DFT results

Q: What does r²SCAN give for the neutral point defect V_Mg (11-fold site) in rhombohedral Au2Mg4Sn (#166) (28-atom simulation cell, with respect to the elemental phases)?
A: The defect formation enthalpy ΔH_f is 0.9 eV.

Task: estimate the TM result for the neutral point defect V_C (next to 3 Cr and 3 Ta) in trigonal Al2C2Cr3Ta (#156) (32-atom simulation cell, with respect to the elemental phases) (remark: doubtful: it includes the strain energy of another functional's geometry).
Answer: defect formation enthalpy ΔH_f 1.4 eV

Task: estimate the PBEsol+SOC result for the (110) facet of cubic PuTe (#225) (film thickness 8.7 Å).
Answer: computed E_gap 0.0 eV

Task: estimate the r²SCAN result for the point defect Cd_Bi (site 1 of 2) in rhombohedral Bi2GeMnS6 (#146) (1/6 substitution) (remark: not the ground state; doubtful: the moment doesn't fit the electron count, so bands are partly filled on this k-mesh).
Answer: cell spin magnetic moment 10.25 Bohr magnetons and highest spin magnetic moment among all atomic sites 4.124 Bohr magnetons